{"formula": "Sc3TaRh12", "sg": "P4/mmm", "xc": "r²SCAN", "reflectivity at 450 nm [%]": 52, "reflectivity at 550 nm [%]": 63, "reflectivity at 633 nm [%]": 69, "reflectivity at 650 nm [%]": 71}
{"formula": "Ga12InAg6", "sg": "R-3m, rhombohedral", "xc": "r²SCAN", "reflectivity at 450 nm [%]": 80, "reflectivity at 550 nm [%]": 81, "reflectivity at 633 nm [%]": 81, "reflectivity at 650 nm [%]": 81}
{"formula": "NiLuBC", "sg": "P4/nmm, tetragonal", "xc": "r²SCAN", "reflectivity at 450 nm [%]": 50, "reflectivity at 550 nm [%]": 49, "reflectivity at 633 nm [%]": 50, "reflectivity at 650 nm [%]": 49}
{"formula": "Zn5Ca", "sg": "P6/mmm, hexagonal", "xc": "r²SCAN", "reflectivity at 450 nm [%]": 62, "reflectivity at 550 nm [%]": 65, "reflectivity at 633 nm [%]": 59, "reflectivity at 650 nm [%]": 58}
{"formula": "Rh3Zr3Hf2", "sg": "Immm, orthorhombic", "xc": "r²SCAN", "reflectivity at 450 nm [%]": 46, "reflectivity at 550 nm [%]": 55, "reflectivity at 633 nm [%]": 61, "reflectivity at 650 nm [%]": 61}
{"formula": "Au2PrSi2", "sg": "I4/mmm, tetragonal", "xc": "r²SCAN", "reflectivity at 450 nm [%]": 51, "reflectivity at 550 nm [%]": 49, "reflectivity at 633 nm [%]": 50, "reflectivity at 650 nm [%]": 50}
{"formula": "Nb9Ta7", "sg": "Pm-3m, cubic", "xc": "r²SCAN", "reflectivity at 450 nm [%]": 50, "reflectivity at 550 nm [%]": 45, "reflectivity at 633 nm [%]": 49, "reflectivity at 650 nm [%]": 53}
{"formula": "Ga3Rh4Nb", "sg": "Pmma, orthorhombic", "xc": "r²SCAN", "reflectivity at 450 nm [%]": 47, "reflectivity at 550 nm [%]": 47, "reflectivity at 633 nm [%]": 49, "reflectivity at 650 nm [%]": 49}
{"formula": "AuTi4N3", "sg": "P63/mmc", "xc": "r²SCAN", "reflectivity at 450 nm [%]": 54, "reflectivity at 550 nm [%]": 63, "reflectivity at 633 nm [%]": 64, "reflectivity at 650 nm [%]": 63}
{"formula": "SnAgSr2", "sg": "P4/mmm, tetragonal", "xc": "r²SCAN", "reflectivity at 450 nm [%]": 49, "reflectivity at 550 nm [%]": 47, "reflectivity at 633 nm [%]": 52, "reflectivity at 650 nm [%]": 53}
{"formula": "Al5Ga2Sc4", "sg": "P2/m, monoclinic", "xc": "r²SCAN", "reflectivity at 450 nm [%]": 54, "reflectivity at 550 nm [%]": 53, "reflectivity at 633 nm [%]": 52, "reflectivity at 650 nm [%]": 52}
{"formula": "Cu3Fe", "sg": "P4/mmm, tetragonal", "xc": "r²SCAN", "reflectivity at 450 nm [%]": 57, "reflectivity at 550 nm [%]": 67, "reflectivity at 633 nm [%]": 66, "reflectivity at 650 nm [%]": 67}
{"formula": "TiCaAs2", "sg": "R-3m, rhombohedral", "xc": "r²SCAN", "reflectivity at 450 nm [%]": 41, "reflectivity at 550 nm [%]": 34, "reflectivity at 633 nm [%]": 36, "reflectivity at 650 nm [%]": 39}
{"formula": "Al2CuRu", "sg": "P4/mmm, tetragonal", "xc": "r²SCAN", "reflectivity at 450 nm [%]": 41, "reflectivity at 550 nm [%]": 49, "reflectivity at 633 nm [%]": 57, "reflectivity at 650 nm [%]": 56}
{"formula": "BaSbP", "sg": "P21/m, monoclinic", "xc": "r2SCAN+rVV10", "reflectivity at 450 nm [%]": 42, "reflectivity at 550 nm [%]": 49, "reflectivity at 633 nm [%]": 52, "reflectivity at 650 nm [%]": 53}
{"formula": "Sr2Pd5As4", "sg": "Fmmm", "xc": "r²SCAN", "reflectivity at 450 nm [%]": 39, "reflectivity at 550 nm [%]": 47, "reflectivity at 633 nm [%]": 46, "reflectivity at 650 nm [%]": 46}
{"formula": "ScZrCo4", "sg": "F-43m", "xc": "r²SCAN", "reflectivity at 450 nm [%]": 59, "reflectivity at 550 nm [%]": 60, "reflectivity at 633 nm [%]": 60, "reflectivity at 650 nm [%]": 62}
{"formula": "Ir4MgSc5", "sg": "P4/mmm, tetragonal", "xc": "r²SCAN", "reflectivity at 450 nm [%]": 35, "reflectivity at 550 nm [%]": 50, "reflectivity at 633 nm [%]": 61, "reflectivity at 650 nm [%]": 62}
{"formula": "Au5Ag3", "sg": "Pmm2, orthorhombic", "xc": "r²SCAN", "reflectivity at 450 nm [%]": 39, "reflectivity at 550 nm [%]": 83, "reflectivity at 633 nm [%]": 92, "reflectivity at 650 nm [%]": 92}
{"formula": "Al6Ru5Ni", "sg": "Immm, orthorhombic", "xc": "r²SCAN", "reflectivity at 450 nm [%]": 41, "reflectivity at 550 nm [%]": 39, "reflectivity at 633 nm [%]": 40, "reflectivity at 650 nm [%]": 41}
{"formula": "Rh4CaSb12", "sg": "Im-3, cubic", "xc": "r²SCAN", "reflectivity at 450 nm [%]": 59, "reflectivity at 550 nm [%]": 55, "reflectivity at 633 nm [%]": 54, "reflectivity at 650 nm [%]": 54}
{"formula": "Ni6TiGe", "sg": "P4/mmm, tetragonal", "xc": "r²SCAN", "reflectivity at 450 nm [%]": 63, "reflectivity at 550 nm [%]": 64, "reflectivity at 633 nm [%]": 69, "reflectivity at 650 nm [%]": 69}
{"formula": "Ga2PdZr", "sg": "Pnma, orthorhombic", "xc": "r²SCAN", "reflectivity at 450 nm [%]": 51, "reflectivity at 550 nm [%]": 56, "reflectivity at 633 nm [%]": 57, "reflectivity at 650 nm [%]": 57}
{"formula": "Ru3NbSc2", "sg": "Cmmm, orthorhombic", "xc": "r²SCAN", "reflectivity at 450 nm [%]": 53, "reflectivity at 550 nm [%]": 54, "reflectivity at 633 nm [%]": 56, "reflectivity at 650 nm [%]": 56}
{"formula": "MgBa2", "sg": "P4/mmm, tetragonal", "xc": "r²SCAN", "reflectivity at 450 nm [%]": 49, "reflectivity at 550 nm [%]": 50, "reflectivity at 633 nm [%]": 50, "reflectivity at 650 nm [%]": 50}
{"formula": "Sn2NiLa8", "sg": "C2/m, monoclinic", "xc": "r²SCAN", "reflectivity at 450 nm [%]": 54, "reflectivity at 550 nm [%]": 56, "reflectivity at 633 nm [%]": 57, "reflectivity at 650 nm [%]": 57}
{"formula": "Zr5BSb3", "sg": "P63/mcm", "xc": "r²SCAN", "reflectivity at 450 nm [%]": 48, "reflectivity at 550 nm [%]": 51, "reflectivity at 633 nm [%]": 53, "reflectivity at 650 nm [%]": 54}
{"formula": "RuSc2Ge2", "sg": "C2/m, monoclinic", "xc": "r²SCAN", "reflectivity at 450 nm [%]": 47, "reflectivity at 550 nm [%]": 46, "reflectivity at 633 nm [%]": 47, "reflectivity at 650 nm [%]": 47}
{"formula": "CaNi2Zn3", "sg": "P6/mmm", "xc": "r²SCAN", "reflectivity at 450 nm [%]": 50, "reflectivity at 550 nm [%]": 54, "reflectivity at 633 nm [%]": 59, "reflectivity at 650 nm [%]": 60}
{"formula": "Ca5Zn4In", "sg": "P4/mmm", "xc": "r²SCAN", "reflectivity at 450 nm [%]": 58, "reflectivity at 550 nm [%]": 55, "reflectivity at 633 nm [%]": 49, "reflectivity at 650 nm [%]": 50}
{"formula": "FeMo2V3", "sg": "P4/mmm, tetragonal", "xc": "r²SCAN", "reflectivity at 450 nm [%]": 57, "reflectivity at 550 nm [%]": 60, "reflectivity at 633 nm [%]": 61, "reflectivity at 650 nm [%]": 62}
{"formula": "GeTaSe4", "sg": "C2/m, monoclinic", "xc": "r2SCAN+rVV10", "reflectivity at 450 nm [%]": 34, "reflectivity at 550 nm [%]": 36, "reflectivity at 633 nm [%]": 39, "reflectivity at 650 nm [%]": 39}